Q: What does r²SCAN ΔSCF give for an Y–Ti defect pair (Y$_{\mathrm{Zr}}$–Ti$_{\mathrm{Zr}}$) in m-ZrO$_{2}$ (charge -1, atom: Ti with 7 O at 1.82 to 2.54 Å, part of the defect) (remark: such values missed their lab check, which had only other elements)?
A: The Ti 2p XPS chemical shift vs. Ti on the Zr site (q = 0) is -0.24 eV, the initial-state Ti 2p binding-energy shift with respect to the Ti_Zr defect with charge 0 is -0.35 eV and the final-state screening term in ΔE$_{B}$(Ti 2p) relative to Ti_Zr(q = 0) is 0.11 eV.

Task: estimate the LAK ΔSCF on r²SCAN geometries result for a Ti atom (bonded to 1 N at 2.08 Å, 1 O at 2.47 Å and 4 Al at 2.73 to 3.03 Å; bonded to the added N; in the electrode's outer plane) at N on C's site (2.1 Å into the electrode from the electrode's outer plane) in a stack of Ti$_{3}$AlC–monoclinic HfO$_{2}$–Ti$_{3}$AlC junction with all three layers (001)-oriented (remark: atoms' shifts narrowly missed their lab check; one small model of the interface; the stack's own moments are left out).
Answer: Ti 2p core-level shift relative to the same atom in the defect-free structure -0.14 eV

Q: What does PBEsol ΔSCF on r²SCAN geometries give for a Ti atom (bonded to 4 N at 2.08 to 2.12 Å; 2.1 Å from the defect's centre; 2.1 Å into the electrode from the electrode's other outer plane) at an N vacancy (4.2 Å into the electrode from the electrode's outer plane) in a stack of TiN(001)/a-SiO$_{2}$/TiN(001) stack with 1.7 extra O atoms per nm² (remark: atoms' shifts narrowly missed their lab check; one small model of the interface)?
A: The Ti 2p core-level shift relative to the same atom in the defect-free structure is -0.43 eV, the initial-state component of the Ti 2p CLS vs. the same atom in the defect-free cell is -0.40 eV and the Ti 2p ΔBE, final-state part (with defect minus without, same atom) is -0.03 eV.

Q: What does LAK ΔSCF on r²SCAN geometries give for a Ti atom (bonded to 4 N at 2.02 to 2.10 Å and 1 O at 2.35 Å; 2.2 Å from the defect's centre; in the electrode's outer plane) at an N vacancy (in the electrode's outer plane) in a stack of m-phase HfO$_{2}$(010) film between TiN(001) contacts (remark: atoms' shifts narrowly missed their lab check; one small model of the interface; the stack has a lower, rebuilt form)?
A: The Ti 2p core-level shift relative to the same atom in the defect-free structure is -0.27 eV.